Simulation summary

optB86b-vdW run on SrMn₂SiGe (Cmcm) (remark: doubtful: the result may owe much to the strain of another method's geometry) finished: net spin moment = 1.2 Bohr magnetons per atom
DFT-LDA run on cobalt monosilicide (Pnma), (100) surface, 5.3 Å film finished: electron work function = 5.2 eV; vs lab value: CoSi (P213): work function 4.87 eV (polycrystal)
r2SCAN meta-GGA run on Sr₂Ir₅Ge₄ (Fmmm), neutral Ir vacancy (V_{Ir}) (site 1 of 3), 33-atom cell, from the pure elements finished: defect formation energy = 1.6 eV
HSE06+D3(BJ) run on sudovikovite (platinum diselenide) finished: mean density of states in a window of roughly ±0.4 eV centred on E_F = 0.133 states/eV per atom
r2SCAN+rVV10 run on W₂SeTe₃ (Cm) finished: mean layer spacing = 7.026 angstrom
r2SCAN+SOC run on LaPtPdIn (R3m), (11-20) surface, 4.6 Å film (remark: doubtful) finished: mean density of states in a window of roughly ±0.2 eV centred on E_F = 0.408 states/eV per atom
SevenNet-0 (machine-learned potential) run on CaZnCl₄ (I4₁/a) finished: volume per atom = 24 Å^3/atom
rev-vdW-DF2 run on Pt₅S₂Se₆Te₂ (P1), substitutional Sb on the Te site (Sb_{Te}) (site 1 of 2), 1 in 4 (remark: doubtful: it includes the strain energy of another functional's geometry) finished: energy of substitution = 0.3 eV
HSE03 run on Hf₅Zn (P4/mmm), (110) surface, 6.7 Å film finished: calculated E_gap = 0.0 eV
HISS run on MgZn₂N₂ (P3̄m1), (112̄0) surface, 5.0 Å film finished: E_vac − E_VBM = 5.5 eV
HSE12s run on platinum triiodide (C2/c), substitutional Pd on the Pt site (Pd_{Pt}) (6-fold site), 1 in 8 finished: calculated largest energy gap near the Fermi level = 0.809 eV, calculated ε(lowest unoccupied) − ε(highest occupied) = 0.809 eV
HSE06 hybrid DFT run on In₅GaN₄Sb₂ (Cm), substitutional As on the N site (As_{N}) (site 3 of 4), 12.5% As finished: mean density of states in a window of roughly ±0.4 eV centred on E_F = 0.082 states/eV per atom
r2SCAN meta-GGA run on ScZr4Co5 (P4/mmm), (101) surface, 9.2 Å film finished: average distance from each atom to its closest neighbor = 2.632 angstrom, extent of the slab's atomic coordinates along the surface normal = 8.528 angstrom, shortest nearest-neighbor distance = 2.479 angstrom
DFT (PBEsol) run on Sr2CoPdN (P4/mmm), Ba substituting for Sr, 1 in 12 finished: mean density of states in a window of roughly ±0.4 eV centred on E_F = 0.472 states/eV per atom
r2SCAN meta-GGA run on V₅Sb₄ (I4/m), (110) surface, 20.7 Å film finished: specific surface energy = 0.6 J m⁻²
DFT (PBEsol) run on Mg₃TiNi₄ (P4/mmm), substitutional Fe on the Ni site (Fe_{Ni}) (9-fold site), 1 in 16 finished: mean density of states in a window of roughly ±0.4 eV centred on E_F = 0.589 states/eV per atom
r2SCAN+SOC run on ZrRuAl (Cmcm), (100) surface, 8.2 Å film finished: mean density of states in a window of roughly ±0.2 eV centred on E_F = 0.570 states/eV per atom
HSEsol run on Gd₂ZrO₅ (Cmcm), (001) surface, 10.9 Å film finished: E_vac − E_VBM = 5.0 eV
HSE06 hybrid DFT run on gadolinium aluminate (R3̄c), neutral Gd-on-Al antisite (Gd_{Al}), 40-atom cell finished: total spin moment per cell = 63 Bohr magnetons, maximum atom-resolved spin moment = 6.850 Bohr magnetons
r2SCAN meta-GGA run on ilmenite magnesium titanate, substitutional Ru on the Ti site (Ru_{Ti}), 1 in 14 (remark: doubtful) finished: maximum atom-resolved spin moment = 1.302 Bohr magnetons
r2SCAN+rVV10 run on SrPdAl₃ (I4mm), (100) surface, 6.5 Å film finished: specific surface energy = 1.2 J m⁻²
r2SCAN+rVV10+SOC run on Sc₃Pd₂In₃ (P6̄2m) finished: mean density of states in a window of roughly ±0.2 eV centred on E_F = 0.561 states/eV per atom
r2SCAN+D3(BJ)-ATM run on Mg₃HgS₄ (Cmmm) finished: calculated largest energy gap near the Fermi level = 0.632 eV, calculated ε(lowest unoccupied) − ε(highest occupied) = 0.632 eV
HSE06 hybrid DFT run on Ba₂SrLa₄O₉ (R3) finished: density ρ = 5.747 g/cm³, average distance from each atom to its closest neighbor = 2.380 angstrom, unit cell dimension a = 6.289 angstrom, c = 26.87 angstrom, mean interatomic distance between barium and its 3 nearest neighbouring atoms = 2.609 angstrom, mean interatomic distance between strontium and its 3 nearest neighbouring atoms = 2.525 angstrom